Calculated properties

B2GP-PLYP-D3(BJ)//ωB97X-D3(BJ) run on the gas-phase dissociative ionization e⁻ + Sn(O)H → SnH⁺ + O + 2 e⁻ (remark: not checked against measurements) finished: thermochemical threshold energy at 0 K = 10.68 eV
ωB97M-V//ωB97X-D3(BJ) run on the gas-phase dissociative ionization e⁻ + CuH(acac) → Cu(acac) + H⁺ + 2 e⁻, acac: acetylacetonato (remark: not checked against measurements) finished: thermochemical threshold energy at 0 K = 15.32 eV
ωB97M-V//ωB97X-D3(BJ) run on reaction SnClBr3(g) + e⁻ → SnClBr2(g) + Br⁻(g) (remark: not checked against measurements) finished: thermochemical threshold energy at 0 K = -0.33 eV
r2SCAN-D4//ωB97X-D3(BJ) run on the gas-phase dissociative ionization e⁻ + TiOF2 → TiOF⁺ + F + 2 e⁻ (remark: not checked against measurements) finished: thermochemical threshold energy at 0 K = 14.18 eV